Computed values

formula  symmetry  system  method  remark  result
Mo  Im-3m  interstitial H at the 1/2⟨111⟩ screw dislocation, Burgers vector 1/2⟨111⟩, line along ⟨111⟩, one defect per 8.1 Å of line  DFT (PBEsol)  -  distance from H to its nearest atom (at the core) 1.94 Å; Löwdin charge of H (at the core) -0.13 e; distance of its best site from the core's centre 2.1 Å; excess Voronoi volume of its best site in the clean core 2.4 %
Ge  Fd-3m  interstitial H at the 90° Shockley partial, Burgers vector 1/6⟨112⟩, line along ⟨110⟩, glide plane (111), core structure: glide set, with the double-period reconstruction, one defect per 16.1 Å of line  r2SCAN meta-GGA  -  distance from H to its nearest atom (in the bulk, charge +1) 1.66 Å; Löwdin charge of H (in the bulk, charge +1) -0.07 e
Si  Fd-3m  interstitial H at the Lomer edge dislocation, Burgers vector 1/2⟨110⟩, line along ⟨110⟩, glide plane (001), core structure: 5/7 ring, one defect per 15.4 Å of line  r2SCAN meta-GGA  the crystal between the cell's cores is strongly sheared  distance from H to its nearest atom (in the bulk, charge +1) 1.59 Å; Löwdin charge of H (in the bulk, charge +1) -0.11 e
Cu  Fm-3m  interstitial H at the 1/2⟨110⟩ 60° dislocation, Burgers vector 1/2⟨110⟩, line along ⟨110⟩, glide plane (111), one defect per 7.6 Å of line  DFT (PBEsol)  -  distance from H to its nearest atom (in the bulk) 1.82 Å; Löwdin charge of H (in the bulk) -0.35 e
SiC  P63mc  interstitial H at the Si core of the basal 30° Shockley partial, 4H polytype, Burgers vector 1/3⟨1-100⟩, line along ⟨11-20⟩, glide plane (0001), core structure: glide set, with its core atoms paired along the line, one defect per 12.3 Å of line  r2SCAN meta-GGA  -  distance from H to its nearest atom (at the core, charge +1) 1.5 Å; Löwdin charge of H (at the core, charge +1) -0.18 e; distance of its best site from the core's centre (charge +1) 0.4 Å; excess Voronoi volume of its best site in the clean core (charge +1) 2.4 %